Mo substituting for Zn in zinc-blende ZnS (F-43m) (1 in 16) was studied in DFT-r2SCAN, where its ΔE$_{sub}$ equals 3.58 eV.
Substitutional Zn on the Fe site ($\mathrm{Zn_{Fe}}$) in FeCo$_3$PtNi$_3$ (No. 166) (on 1 of 4 sublattice sites) was studied in DFT-HSE06 (remark: doubtful: it includes the strain energy of another functional's geometry), where its ΔE$_{sub}$ equals 0.32 eV.
Substitutional S on the O site ($\mathrm{S_{O}}$) (3-fold site) in SrCuO$_2$ (No. 63) (on 1 of 16 sublattice sites) was studied in BLYP (remark: doubtful: it includes the strain energy of another functional's geometry), where its ΔE$_{sub}$ equals 2.48 eV.
Substitutional Si on the As site ($\mathrm{Si_{As}}$) (site 1 of 2) in ordered Ca$_4$As$_{2.5}$P$_{0.5}$ (No. 82) (on 1 of 10 sublattice sites) was studied in r2SCAN+SOC (remark: doubtful: it includes the strain energy of another functional's geometry), where its ΔE$_{sub}$ equals 2.31 eV.
Pb substituting for Ga in CuGaSn2O6 (R3) (1 in 4) was studied in PET-OMAD-S (machine-learned potential), where its ΔE$_{sub}$ equals 2.44 eV.
Substitutional F on the O site ($\mathrm{F_{O}}$) (next to 2 Cu) in Ba$_2$CuO$_3$ (No. 71) (on 1 of 15 sublattice sites) was studied in SevenNet-l3i5 (machine-learned potential), where its ΔE$_{sub}$ equals -1.63 eV.
Au substituting for Ru in WRu12 (Im-3) (1 in 24) was studied in DFT-r2SCAN, where its ΔE$_{sub}$ equals 0.61 eV.
Within BEEF-vdW, Sr substituting for La (17-fold site) in La3Ru2Zn9 (C2/m) (1 in 6) (remark: doubtful: it includes the strain energy of another functional's geometry) is found to have a ΔE$_{sub}$ of 0.89 eV.
Within DFT-r2SCAN, Ti substituting for Mn in Mn2FeGe (P4/mmm) (1 in 16) (remark: doubtful: it relaxed to a cell whose proportions differ from the given one's by over 8%) is found to have a ΔE$_{sub}$ of -0.59 eV.
Substitutional Te on the Be site ($\mathrm{Te_{Be}}$) in zinc-blende beryllium sulfide (No. 216) (on 1 of 27 sublattice sites) was studied in SevenNet-l3i5 (machine-learned potential), where its ΔE$_{sub}$ equals 4.29 eV.
Within DFT-HSE06, Ti substituting for Hf (3-fold site) in Hf4BiAsP2 (P-6m2) (1 in 16) is found to have a ΔE$_{sub}$ of 0.22 eV.
Substitutional Si on the Mo site ($\mathrm{Si_{Mo}}$) in wolframite-type zinc molybdate (on 1 of 4 sublattice sites) was studied in DFT-HSE06 (remark: doubtful: two programs disagree under PBEsol), where its ΔE$_{sub}$ equals 2.24 eV.